Task: estimate the r2SCAN result for Ir self-diffusion along the coincidence interface of Ir(111) with Ti-terminated TiN(111) (matched at 16:13 surface cells, rotated by 13.9°, TiN strained by 0.8% and 0.8%) (remark: this method missed its lab check; an idealized interface; metastable, as the host can rebuild around the defect).
Answer: vacancy formation energy of Ir 1.19 eV

Task: estimate the r2SCAN result for intergranular diffusion of S in fcc Ir along the (321)[-111] symmetric tilt CSL boundary (Σ7) (remark: this method missed its lab check).
Answer: relative energy of substitutional S, referenced to the most stable S state there 0.00 eV, relative stability of the S_Ir–V_Ir pair (energy above the most stable S state there) 0.68 eV and excess energy of interstitial or interstitialcy S over the most favorable S state there 1.12 eV

Q: What does r2SCAN ΔSCF on r2SCAN+rVV10 geometries give for a surface Ti atom (bonded to 5 O, and to O of the adsorbate; 1.0 Å below the adsorbate-free surface's top heavy atom) beside the adsorbed product of the step MeOH → OMe* + H* (MeOH dissociates at a bond to H) on bare rutile TiO2(110) (coverage 0.87 per nm²) (remark: its calibration, in a metal, may not carry over; the product may have lower forms; less sure, as electrons probably drifted into a level that the hole pulls down; less sure for a transition metal in a compound)?
A: The Ti 2p3/2 BE (vs. E_vac of the adsorbate-free surface, one-point calibration to experiment) is 463.82 eV.

Q: What does ωB97M-V/SMD//B3LYP-D4 give for the aqueous cleavage of the Si-O bond of Si(CH=CH2)(CH3)2-OSiH3 (a cluster model of a silylated oxide or low-k film) by HF2⁻ (explicit solvation by 3 further H2O, 1 mol dm⁻³ etchant, by an associative mechanism) (remark: this method missed its lab check; the change with temperature is unreliable)?
A: The effective activation Gibbs energy at 80 °C (maximum rise above the lowest preceding minimum, reactants included) is 85.7 kJ/mol and the per-bond log10 TST rate (rate in s⁻¹) for 1 M etchant at T = 80 °C is 0.2.

Q: What does r2SCAN on HSE06 geometries give for Mo on In's site next to interstitial F in bixbyite In2O3 in Ia-3 (charge +1, spin 1/2, on the In site with 6 O at a mean 2.19 Å, about C1 symmetry, nucleus: In with 6 O at 2.16 to 2.25 Å, 3.42 Å from the atom with the most spin) (remark: the isotropic part lacks core polarization)?
A: The indium-115 isotropic HFC constant is 189 MHz and the b(¹¹⁵In) (A∥ = a + 2b) is 2.19 MHz.

Q: What does PBEsol ΔSCF on r2SCAN+rVV10 geometries give for a C atom (bonded to H, 2 C and Mg; one of 2 alike) of intact adsorbed MgCp2 on clean RuAl(110) (at a coverage of 1.00/nm²) (remark: its lab check passed, but had no case like this; partly dissociated, with a bond stretched by over 18%; at best metastable, as a reacted form is lower)?
A: The C 1s BE (vs. EF, one-point calibration to experiment) is 284.25 eV.

Task: estimate the HSE06+D3(BJ) result for F at an N vacancy near the interface of hexagonal BN with monolayer WSe2 (1.9 Å into the h-BN from interface 1) (remark: one site in one model; includes a wider rearrangement of the stack; its depth differs with its charge; not checked against measurements).
Answer: binding energy (positive if bound) relative to interstitial F 3.3 Å into the h-BN (Fermi level at mid-gap of monolayer WSe2) 3.14 eV and binding energy (positive if bound) relative to interstitial F 3.3 Å into the h-BN (Fermi level at the CBM of monolayer WSe2) 3.06 eV

Q: What does HSE06 give for Nb on Hf's site next to Sn on Hf's site in monoclinic HfO2 in P21/c (charge -2, spin 1/2, about C1 symmetry, nucleus: Hf with 7 O at 2.04 to 2.25 Å, 3.54 Å from the atom with the most spin) (remark: hardly checked against measurements for such a metal; the isotropic part lacks core polarization)?
A: The ¹⁷⁷Hf HFC principal value Aii (lowest in magnitude) is 5.73 MHz, the intermediate-magnitude principal value of the ¹⁷⁷Hf hyperfine tensor is 6.19 MHz and the ¹⁷⁷Hf A-tensor eigenvalue of largest magnitude is 6.86 MHz.

Q: What does PBEsol on HSE06 geometries give for a nearest-neighbor Ti_Si–Si_C pair in 4H-SiC (4H polytype, charge +3, spin 1/2, on the quasi-cubic site of C and the quasi-cubic site of Si, about Cs symmetry, nucleus: Ti with 2 Si at 2.25 to 2.29 Å and 4 C at 2.33 to 2.63 Å, part of the defect and with the most spin) (remark: transition-metal guests' couplings missed their lab check; the ground state is unsure; much of the isotropic part may be the PAW potential's error; the orbital term is left out, and may be large)?
A: The A_iso(⁴⁷Ti) is 13.7 MHz.

Task: estimate the rev-vdW-DF2//r2SCAN+rVV10 result for the ligand transfer Cl* + Hhfac → hfac* + HCl, which hands hfac to a top Ga atom (originally bonded to 3 N and 2 Cl) on GaN(0001), with three Cl for every four top Ga atoms (1.05 nm² cell) (remark: r2SCAN+rVV10 missed its lab check on barriers; a higher saddle may lie on the way; a lower path may exist; includes a rearrangement after desorption; the polar slab has an unscreened field).
Answer: overall activation energy with desorption included, taken as the largest climb from any state to a later one 1.65 eV

Task: estimate the r2SCAN result for an O atom (bonded to 1 In and 2 Ga; 2.76 Å from the defect) at an O vacancy holding one H (charge +1; as H on metal; the missing O was bonded to 1 In, 1 Ga and 2 Zn; nearest metals Zn at 1.9 Å, Zn at 1.9 Å, In at 2.2 Å, Ga at 2.5 Å and Ga at 3.6 Å) in amorphous 1:4:1 indium-gallium-zinc oxide (remark: such values missed their lab check; a learned potential made the glass).
Answer: C_Q(¹⁷O) 5.66 MHz and asymmetry parameter η of the electric field gradient tensor 0.30

Q: What does PBEsol ΔSCF on r2SCAN+rVV10 geometries give for a Ti atom (bonded to 4 N, and to 2 Al of the surface) of intact adsorbed Ti(NMe2)4 on bare Al(111) (coverage 0.91 per nm²) (remark: not checked against measurements; partly dissociated, with a bond stretched by over 18%; less sure for a transition metal in a compound)?
A: The core-level Ti 2p3/2 binding-energy shift (relative to Ti bonded to 4 N in gaseous Ti(NMe2)4, after adding the adsorbate-free surface's work function) is -1.13 eV.